DFT results

DFT (r2SCAN) gives interstitial F next to interstitial O in diamond-cubic Ge (Fd-3m) (at the measured lattice, charge -1, Cs symmetry) (remark: the cell may be too small) a mean bond length d_O–Ge from the defect O to its 2 nearest Ge atoms (64-atom host supercell, 1×1×1 k-mesh) of 1.780 angstrom, a shortest F–Ge bond length at the defect (64-site supercell, single k-point) of 2.224 angstrom and a net integrated spin magnetization of 0 μB.